Computed values

Crystal & Symmetry & System & Theory & Remark & E$_b$ ($\mathrm{In_{Hf}}$ (q = 0) + $\mathrm{F_{i}}$ (q = 0) → ($\mathrm{In_{Hf}}$-$\mathrm{F_{i}}$) (q = 0), > 0 is attractive) [eV] \\
\hline
monoclinic hafnium oxide & P2$_1$/c, #14 & In-F pair ($\mathrm{In_{Hf}}$–$\mathrm{F_{i}}$) & PBE0 & In_Hf–F_i(0) can rearrange into a lower defect; the host may rearrange around In_Hf–F_i(0); In_Hf–F_i can rearrange into a lower defect; the host may rearrange around F_i(0); F_i can rearrange into a lower defect & 1.76 \\